Calculated properties

Crystal	Case	Theory	Remark	Lower bound of log10 of the oxidized-Mo-to-SiO2 uptake-rate ratio at 250 °C	Lower bound of log10 of the oxidized-Mo-to-SiO2 uptake-rate ratio at 400 °C	Lower bound of log10 of the oxidized-Mo-to-SiO2 uptake-rate ratio at 550 °C	log10 of the oxidized-Mo/SiO2 uptake rate ratio, upper limit, at 250 °C	log10 of the oxidized-Mo/SiO2 uptake rate ratio, upper limit, at 400 °C	log10 of the oxidized-Mo/SiO2 uptake rate ratio, upper limit, at 550 °C
amorphous MoO3 slab model of molybdenum native oxide with 4.1 OH/nm² compared to an amorphous SiO2 slab with 4.1 OH/nm²	initial uptake of MoCl5 with no inhibitor, partial pressure of the precursor: 10 Pa	transition-state theory on optB88-vdW//r²SCAN+rVV10 (no better than guessing on published processes)	r2SCAN+rVV10 missed its lab check on sticking probabilities; first steps on ideal surfaces, not a film's selectivity; one patch of a glass that a learned potential made; the limits are for a further step that takes 1 s or no time; the slab has a lower form; this approach missed its lab check on selectivity; uptake on SiO2 may be too low; uptake on oxidised Mo is rough	-1.3	-1.6	-1.4	0.0	0.4	0.7